DFT results

Formula & Space group & Theory & Remark & Result \\
\hline
Tb2FeCoC2 & P42/mcm & r2SCAN & - & spin polarisation of the current along its most favourable direction 0.00 %; largest altermagnetic band splitting 0.00 eV; average altermagnetic (AM) splitting of opposite-spin bands 0.000 eV; stabilization energy of the best altermagnetic state over the best non-altermagnetic state -18.7 meV per magnetic atom \\
rutile vanadium dioxide & P42/mnm & r2SCAN+U & - & spin polarisation of the current along its most favourable direction 0.00 %; largest altermagnetic band splitting 0.00 eV; average altermagnetic (AM) splitting of opposite-spin bands 0.000 eV; stabilization energy of the best altermagnetic state over the best non-altermagnetic state -24.7 meV per magnetic atom \\
YCuO3 & Pnma & r2SCAN+U & not an altermagnet & spin polarisation of the current along its most favourable direction 0.00 %; largest altermagnetic band splitting 0.00 eV; average altermagnetic (AM) splitting of opposite-spin bands 0.000 eV \\
YCrSbO6 & Cc & r2SCAN+U & not an altermagnet & spin polarisation of the current along its most favourable direction 0.00 %; largest altermagnetic band splitting 0.00 eV; average altermagnetic (AM) splitting of opposite-spin bands 0.000 eV \\
SrNiN & Cmcm & r2SCAN & not an altermagnet & spin polarisation of the current along its most favourable direction 0.00 %; largest altermagnetic band splitting 0.00 eV; average altermagnetic (AM) splitting of opposite-spin bands 0.000 eV \\
Mn4CoGe & P42/mmc & r2SCAN & - & spin polarisation of the current along its most favourable direction 8 %; largest altermagnetic band splitting 0.70 eV; average altermagnetic (AM) splitting of opposite-spin bands 0.095 eV; stabilization energy of the best altermagnetic state over the best non-altermagnetic state 53.5 meV per magnetic atom \\
V5O8 & Cc & r2SCAN+U & not an altermagnet & spin polarisation of the current along its most favourable direction 0.00 %; largest altermagnetic band splitting 0.00 eV; average altermagnetic (AM) splitting of opposite-spin bands 0.000 eV \\
Cu2P2O7 & Fdd2 & r2SCAN & - & spin polarisation of the current along its most favourable direction 0.00 %; largest altermagnetic band splitting 0.00 eV; average altermagnetic (AM) splitting of opposite-spin bands 0.000 eV; stabilization energy of the best altermagnetic state over the best non-altermagnetic state -2.7 meV per magnetic atom \\
SrCu2O3 & Cmmm & r2SCAN+U & not an altermagnet & spin polarisation of the current along its most favourable direction 0.00 %; largest altermagnetic band splitting 0.00 eV; average altermagnetic (AM) splitting of opposite-spin bands 0.000 eV \\
MoOBr3 (molybdenum oxytribromide) & P42nm & r2SCAN+U+rVV10 & - & spin polarisation of the current along its most favourable direction 0.00 %; largest altermagnetic band splitting 0.00 eV; average altermagnetic (AM) splitting of opposite-spin bands 0.000 eV; stabilization energy of the best altermagnetic state over the best non-altermagnetic state 0.0 meV per magnetic atom \\
K3MnO3 & P21/c & r2SCAN & - & spin polarisation of the current along its most favourable direction 0.00 %; largest altermagnetic band splitting 0.00 eV; average altermagnetic (AM) splitting of opposite-spin bands 0.000 eV; stabilization energy of the best altermagnetic state over the best non-altermagnetic state -33.9 meV per magnetic atom \\
Co2Al3 & I4/mmm & r2SCAN & not an altermagnet & spin polarisation of the current along its most favourable direction 0.00 %; largest altermagnetic band splitting 0.00 eV; average altermagnetic (AM) splitting of opposite-spin bands 0.000 eV \\
Ag2Cu2O3 & I41/amd & r2SCAN+U & not an altermagnet & spin polarisation of the current along its most favourable direction 0.00 %; largest altermagnetic band splitting 0.00 eV; average altermagnetic (AM) splitting of opposite-spin bands 0.000 eV \\
BaMn2P2 & I4/mmm & r2SCAN & - & spin polarisation of the current along its most favourable direction 0.00 %; largest altermagnetic band splitting 0.00 eV; average altermagnetic (AM) splitting of opposite-spin bands 0.000 eV \\
Sr2AlRu2VO10 & C2 & r2SCAN & - & spin polarisation of the current along its most favourable direction 0.00 %; largest altermagnetic band splitting 0.00 eV; average altermagnetic (AM) splitting of opposite-spin bands 0.000 eV; stabilization energy of the best altermagnetic state over the best non-altermagnetic state -1.2 meV per magnetic atom \\
CuO (cupric oxide) & P4/mbm & r2SCAN+U & not an altermagnet & spin polarisation of the current along its most favourable direction 0.00 %; largest altermagnetic band splitting 0.00 eV; average altermagnetic (AM) splitting of opposite-spin bands 0.000 eV \\
stoiberite (Cu5V2O10) & - & r2SCAN+U & not an altermagnet & spin polarisation of the current along its most favourable direction 0.00 %; largest altermagnetic band splitting 0.00 eV; average altermagnetic (AM) splitting of opposite-spin bands 0.000 eV \\
Cu2SiO4 & I41/a & r2SCAN & - & spin polarisation of the current along its most favourable direction 0.00 %; largest altermagnetic band splitting 0.00 eV; average altermagnetic (AM) splitting of opposite-spin bands 0.000 eV; stabilization energy of the best altermagnetic state over the best non-altermagnetic state -4.1 meV per magnetic atom \\
SrCu6O8 & Fm-3m & r2SCAN & - & spin polarisation of the current along its most favourable direction 0.00 %; largest altermagnetic band splitting 0.00 eV; average altermagnetic (AM) splitting of opposite-spin bands 0.000 eV; stabilization energy of the best altermagnetic state over the best non-altermagnetic state -2.2 meV per magnetic atom \\
FeGaGe & Fddd & r2SCAN & not an altermagnet & spin polarisation of the current along its most favourable direction 0.00 %; largest altermagnetic band splitting 0.00 eV; average altermagnetic (AM) splitting of opposite-spin bands 0.000 eV \\
Mn2NiCu2 & P42/m & r2SCAN & not an altermagnet & spin polarisation of the current along its most favourable direction 0.00 %; largest altermagnetic band splitting 0.00 eV; average altermagnetic (AM) splitting of opposite-spin bands 0.000 eV \\
MgVO2 & Fd-3m & r2SCAN+U & not an altermagnet & spin polarisation of the current along its most favourable direction 0.00 %; largest altermagnetic band splitting 0.00 eV; average altermagnetic (AM) splitting of opposite-spin bands 0.000 eV \\
Na2MnFe2(PO4)3 & C2/c & r2SCAN+U & not an altermagnet & spin polarisation of the current along its most favourable direction 0.00 %; largest altermagnetic band splitting 0.00 eV; average altermagnetic (AM) splitting of opposite-spin bands 0.000 eV \\
Gd2V2O7 & P-1 & r2SCAN+U & not an altermagnet & spin polarisation of the current along its most favourable direction 0.00 %; largest altermagnetic band splitting 0.00 eV; average altermagnetic (AM) splitting of opposite-spin bands 0.000 eV \\
LaCoGe & I41md & r2SCAN & not an altermagnet, but too close in energy to one to be ranked & spin polarisation of the current along its most favourable direction 0.00 %; largest altermagnetic band splitting 0.00 eV; average altermagnetic (AM) splitting of opposite-spin bands 0.000 eV \\
Co2O(SO4) & C2/m & r2SCAN & - & spin polarisation of the current along its most favourable direction 0.00 %; largest altermagnetic band splitting 0.00 eV; average altermagnetic (AM) splitting of opposite-spin bands 0.000 eV; stabilization energy of the best altermagnetic state over the best non-altermagnetic state -160.9 meV per magnetic atom \\
BiCrO4 & I41md & r2SCAN+U & - & spin polarisation of the current along its most favourable direction 0.00 %; largest altermagnetic band splitting 0.00 eV; average altermagnetic (AM) splitting of opposite-spin bands 0.000 eV; stabilization energy of the best altermagnetic state over the best non-altermagnetic state -5.3 meV per magnetic atom \\
LaMn2Ni3 & Cmmm & r2SCAN & - & spin polarisation of the current along its most favourable direction 28 %; largest altermagnetic band splitting 1.14 eV; average altermagnetic (AM) splitting of opposite-spin bands 0.111 eV; stabilization energy of the best altermagnetic state over the best non-altermagnetic state 0.0 meV per magnetic atom \\
Na2Mn(SO4)2 & C2/c & r2SCAN+U & - & spin polarisation of the current along its most favourable direction 0.00 %; largest altermagnetic band splitting 0.00 eV; average altermagnetic (AM) splitting of opposite-spin bands 0.000 eV \\
Li3Cr4O8 & P1 & r2SCAN+U & not an altermagnet & spin polarisation of the current along its most favourable direction 0.00 %; largest altermagnetic band splitting 0.00 eV; average altermagnetic (AM) splitting of opposite-spin bands 0.000 eV \\
MgMo3O6 & C2 & r2SCAN+U & not an altermagnet & spin polarisation of the current along its most favourable direction 0.00 %; largest altermagnetic band splitting 0.00 eV; average altermagnetic (AM) splitting of opposite-spin bands 0.000 eV \\
Cr2SbO6 & P42/mnm & r2SCAN+U & not an altermagnet & spin polarisation of the current along its most favourable direction 0.00 %; largest altermagnetic band splitting 0.00 eV; average altermagnetic (AM) splitting of opposite-spin bands 0.000 eV \\